DFT results

Formula	Space group	Theory	Result
monoclinic V3SbO9	Cc, monoclinic	r2SCAN	V 3d orbital occupancy per atom 2.9; band center ε_3d − E_VBM of occupied V states -3.84 eV; Sb 5s orbital occupancy per atom 1.5; band center ε_5s − E_VBM of occupied Sb states -5.30 eV; Sb 5p orbital occupancy per atom 1.3; band center ε_5p − E_VBM of occupied Sb states -3.85 eV
tetragonal CsInPo2	I4/mcm, tetragonal	r2SCAN+rVV10	Cs 5p orbital occupancy per atom 6.0; band center ε_5p − E_VBM of occupied Cs states -8.59 eV; In 5s orbital occupancy per atom 1.2; band center ε_5s − E_VBM of occupied In states -4.96 eV; In 5p orbital occupancy per atom 1.7; band center ε_5p − E_VBM of occupied In states -3.60 eV
triclinic C14H13ClCuN2O6	P-1, triclinic	r2SCAN+rVV10	C 2p orbital occupancy per atom 2.6; band center ε_2p − E_VBM of occupied C states -5.42 eV; O 2p orbital occupancy per atom 4.7; band center ε_2p − E_VBM of occupied O states -3.91 eV; Cl 3p orbital occupancy per atom 5.6; band center ε_3p − E_VBM of occupied Cl states -1.45 eV
monoclinic Bi2CmTiNbO9	P21, monoclinic	r2SCAN	O 2p orbital occupancy per atom 4.9; band center ε_2p − E_VBM of occupied O states -2.85 eV